* Cs6CdGeSb4(001) surface (space group P2_1/m, #11): r²SCAN surface energy 0.15 J/m2
* RbKNaAlH2F4 (space group P42/mmc), (001) surface: r2SCAN+rVV10 surface energy 0.55 J/m2